Simulation summary

| compound | case | functional | remark | result |
|---|---|---|---|---|
| free-standing (011) slab of polar orthorhombic (Pca21) ZrO₂ with 8 cation layers | polar axis c, with 1 × (O added as a peroxide) on each face per 38 Å² cell, faces named by its polarization as cut | r²SCAN+rVV10 | not checked against measurements; the film left that phase as it relaxed, and what it became depends on the search | percentage change from bulk in the separation of cation layers 1 and 2 (labelled from the positively polarised face) -35.5 %; percentage change from bulk in the separation of cation layers 2 and 3 (labelled from the positively polarised face) 39.5 %; percentage change from bulk in the separation of cation layers 3 and 4 (labelled from the positively polarised face) -28.4 %; percentage change from bulk in the separation of cation layers 4 and 5 (labelled from the positively polarised face) 33.9 %; percentage change from bulk in the separation of cation layers 5 and 6 (labelled from the positively polarised face) -28.4 %; percentage change from bulk in the separation of cation layers 6 and 7 (labelled from the positively polarised face) 39.5 % |
| a free-standing (100) film of 6 cation layers cut from monoclinic (P21/c) HfO2 | with 3 H2O taken up on each face per 27 Å² cell | r²SCAN+rVV10 | not checked against measurements; some molecules are loosely bound and turn easily; sensitive to the arrangement of H | relative change in interlayer spacing from the bulk value for cation layers 1 and 2 (layer 1 at the face with the higher vacuum level) 0.1 %; relative change in interlayer spacing from the bulk value for cation layers 2 and 3 (layer 1 at the face with the higher vacuum level) -0.1 %; relative change in interlayer spacing from the bulk value for cation layers 3 and 4 (layer 1 at the face with the higher vacuum level) 0.0 %; relative change in interlayer spacing from the bulk value for cation layers 4 and 5 (layer 1 at the face with the higher vacuum level) -0.1 %; relative change in interlayer spacing from the bulk value for cation layers 5 and 6 (layer 1 at the face with the higher vacuum level) -0.1 % |
| freestanding (101)-oriented tetragonal Hf₀.₅Zr₀.₅O₂ (P42/nmc) thin film with a thickness of 5 cation layers | orientation given in the axes of a 3.6 × 3.6 × 5.2 Å cell, Hf planes alternating with Zr planes, 1 HCl per surface, in-plane cell area 45 Å² | r²SCAN+rVV10 | not checked against measurements | bulk-referenced out-of-plane strain between cation planes 1 and 2 (labeled from the surface, two-face average) -0.2 %; bulk-referenced out-of-plane strain between cation planes 2 and 3 (labeled from the surface, two-face average) 0.0 % |